First-principles data

MoN (Pnma), vacancy-assisted platinum migration, on the Mo site, paired with a V_Mo, axes b < c < a by DFT-r2SCAN (remark: a structure wasn't relaxed in its final electronic state) → Q_Bader(Pt), lowest-energy state 0.45 e, magnetic moment of Pt in the lowest-energy state 0 μ_B, relaxation volume in the lowest-energy state -0.9 Å3, shortest Pt–N interatomic distance in the most stable configuration 1.97 angstrom
ZrSi₂ (Cmcm), platinum atom occupying a zirconium lattice site by DFT-r2SCAN → QTAIM atomic charge q(Pt) -1.60 e, local magnetic moment on Pt 0 μ_B, defect relaxation volume 1.7 Å3, shortest platinum-silicon distance 2.30 angstrom
an extra Pt atom in fluorosilicate glass (SiOF) with 7% F, charge -1, mean over cells' lowest sites by DFT-r2SCAN (remark: the glass is a bond-switching model) → Bader effective charge of Pt, positive for electron loss -0.68 e, net spin moment 1 μ_B
AlTi₂N (P6₃/mmc), interstitial platinum by DFT-r2SCAN → QTAIM atomic charge q(Pt) -3.61 e, local magnetic moment on Pt 0 μ_B, defect relaxation volume 15.7 Å3, shortest platinum-aluminum distance 2.27 angstrom, shortest platinum-titanium distance 2.81 angstrom